Simulation summary

At the B2GP-PLYP-D3(BJ)//ωB97X-D3(BJ) level, the loss of Cl⁻ from VCl3I on gas-phase electron attachment to leave neutral VCl2I (remark: not checked against measurements) shows a 0 K thermochemical threshold energy of 0.04 eV.
At the DFT-r2SCAN level, an In atom (bonded to 6 O; 3.92 Å from the defect) at an O vacancy (charge 0; the missing O was bonded to 2 In and 1 Ga; nearest metals In at 1.6 Å, In at 1.8 Å, Ga at 2.8 Å, In at 3.2 Å and In at 3.9 Å) in a-In–Ga–Zn–O with cation ratio In:Ga:Zn = 4:1:1 (remark: such values missed their lab check, which had only other elements; a learned potential made the glass; includes a lasting rearrangement of the glass) shows a ¹¹⁵In quadrupolar coupling constant C_Q of 241 MHz and a quadrupolar asymmetry of 0.73.
At the a mean-field microkinetic model on RPBE//rev-vdW-DF2 (worse than guessing on published processes) level, thermal ALD of Ni2Si on Ni-terminated δ-Ni2Si(100) (axes b < a < c) from Ni(Me-amd)2, then SiH4 (doses: 10 Pa for 2 s then 100 Pa for 10 s, with 5 s purges, Me-amd: N,N'-dimethylacetamidinate) (remark: this model missed its lab check; growth from the precursor alone may be false; the precursor already loosens a ligand as it lands; the model has no sink for the precursor's carbon, so any that stays limits growth; saturation is unsure, as dense layers rebuild the surface; unlimited, CVD-like growth from an endless supply of gas, off the film's composition) shows a net per-cycle Ni growth at 100 °C of 1900 atoms/nm², a net per-cycle Si growth at 100 °C of 3800 atoms/nm², a net per-cycle Ni growth at 200 °C of 160000 atoms/nm², a net per-cycle Si growth at 200 °C of 180000 atoms/nm², a net per-cycle Ni growth at 300 °C of 140000 atoms/nm² and a net per-cycle Si growth at 300 °C of 160000 atoms/nm².
At the r2SCAN+rVV10 level, bis(acetylacetonato)dicarbonylruthenium adsorbed on a full inhibitor layer of bis(dimethylamino)dimethylsilane (bound by SiMe2(NMe2)2 + H* → SiC4H12N* + C2H7N; 2.1 per nm²) on a-SiO2 with an OH site density of 4.1 sites/nm² (1.45 nm² supercell) (remark: not checked against measurements; one patch of a glass that a learned potential made; the slab has a lower form) shows a molecular adsorption energy, E(surface + molecule) − E(surface) − E(molecule) of -0.80 eV.